Calculated properties

At the r2SCAN meta-GGA level, the point defect Vac_Ta⁰ in tetragonal TaVO4 (I4_1md) (36-atom cell, from the pure elements) shows an E_f of 7.11 eV.
At the DFT (PBEsol) level, the (10-10) surface of hexagonal CuAu2Y3Mg3 (P-62m) (19.6 Å film) shows a γ_surf of 1.34 J/m^2.
According to r2SCAN+D3(BJ), monoclinic Sb4STe5 (Pm) has an a of 7.313 angstrom, a cell length b of 4.224 angstrom, a c of 10.48 angstrom and a β (conventional cell) of 102.9 °.
According to PET-OMat-S+D3(BJ) (machine-learned potential), InGaAl4P2Sb4 (Cm) has an E_form of -0.17 eV/atom.
At the DFT-LDA level, tetragonal AlCu2Ta (P4mm) shows a computed band-gap energy of 0.00 eV.
At the HSE06 hybrid DFT level, the point defect V_Al⁰ (site 1 of 5) in orthorhombic Al5GaP3As3 (Pmm2) (24-atom cell) (remark: doubtful) shows a net μ_spin per cell of 0.250 Bohr magnetons and a maximum local spin moment of 0.022 Bohr magnetons.
According to HISS, SnGeSeTe (Cc) has a computed direct band gap of 0.389 eV.
At the DFT (PBEsol) level, the (100) surface of tetragonal Sr2RaF6 (I4/mmm) (4.2 Å film) shows an ionization energy of 6.84 eV.